| Formula | Symmetry | Case | Theory | Calculated band gap [eV] | measured |
|---|---|---|---|---|---|
| TiSn3S3Se5 | Pm | sheet, 1 layer | HSEsol+SOC | 0.7 | - |
| HfNbN2 (010) | Pbcm | 10.5 Å thin film | HISS+SOC | 0.0 | - |
| TiTaZnC (11-20) | R3m | 4.6 Å thin film | HISS+SOC | 0.0 | - |
| La2Sc2BiSb | I4mm | (100) surface, 4.5 Å film | PBEsol | 0.0 | - |
| LaRhSi2 (001) | Cmcm | 8.4 Å thin film | rev-vdW-DF2 | 0.0 | bulk LaRhSi2 (oC16 (CeNiSi2 type), Cmcm): band gap 0 eV (a metal, no gap) |
| Ca2MgRh3 | - | (10-10) film, about 10 Å thick (on the ordered crystal's own axes), with Sr for the outermost Ca | HSE06 | 0.0 | - |
| Mg2Au2Ag | P4/mbm | - | HSE06 | 0.0 | - |
| Pt2AgGe | C2/m | - | r²SCAN+D3(BJ) | 0.0 | - |
| SiCO4 | P1 | - | HSE06 | 8.4 | - |
| Fr4ZrTe4 | Fmm2 | - | HSE06 | 2.9 | - |
| Cd2SnO4 (100) | C2/m | 10.0 Å thin film | HSE06 | 2.2 | - |
| YSc4 | I4/mmm | - | HSE06 | 0.0 | - |
| ScHfRhCo (110) | F-43m | 4.5 Å thin film | PBEsol+DMFT | 0.0 | - |
| RhAsP | P21/c | - | HSE06 | 1.0 | - |
| HfZrMoZn | P4mm | - | HSE12+SOC | 0.0 | - |
| MgSc3Ir2 | - | (110) film, about 9 Å thick (on the ordered crystal's own axes) | HISS | 0.0 | - |